| Formula | Space group | Case | Theory | Remark | Result | observed |
|---|---|---|---|---|---|---|
| RuIrGa2 | P4/mmm, #123 | - | DFT (r2SCAN) | doubtful | mean magnitude of the group velocity on the Fermi surface 7.018 10⁵ m/s | - |
| Cs3Na3H4F2 | Amm2, #38 | - | DFT (r2SCAN) | doubtful: the cell and its end members may not have kept one structure | mixing energy relative to Cs3H2F and Na3H2F in the I4/mmm structure 139.3 meV/atom | - |
| SrAg2O2 | P-3m1 | - | SevenNet-0 (machine-learned potential) | - | formation enthalpy -1.07 eV/atom | - |
| AsRhF6 | R-3, #148 | - | N12 | - | calculated direct gap Eg,dir 1.559 eV | - |
| Au3VSSe3 | R3m, #160 | - | r²SCAN+rVV10 | - | electron effective mass 1.79 mₑ | - |
| HfZrZnIn | I4/mmm, #139 | at 10 GPa | r²SCAN+D3(BJ)-ATM | - | density of states N(E) averaged over approximately EF ± 0.2 eV 0.722 states/eV per atom | - |
| L21 FeCo2Ge | - | +1.6% uniaxial strain along [111] | DFT (LDA) | - | magnetization M 1.31 μB/atom | unstrained FeCo2Ge (Fm-3m): saturation moment per atom 1.39 μB (at 4.2 or 5 K) |
| Sc2Au4Cu2B | I4/mmm | - | hybrid DFT (HSE06) | - | volume per atom 16.2 A^3/atom | - |
| NaScH4 | Cmcm | - | optB88-vdW | doubtful | hole effective mass mh* harmonically averaged over directions 1.405 mₑ | - |
| In2Ga2S5Se | C2 | -4.5% uniaxial strain along [100] | DFT (PBEsol) | doubtful: the gap is so narrow that the bands may be crossed or inverted | calculated direct gap Eg,dir 0.216 eV | - |
| TiV2Ga3 | Cmmm | - | DFT (PBEsol) | - | B0 151 GPa | - |
| Ba2ZnH6 | P-3m1 | - | revTPSS | - | formation enthalpy -0.43 eV/atom | - |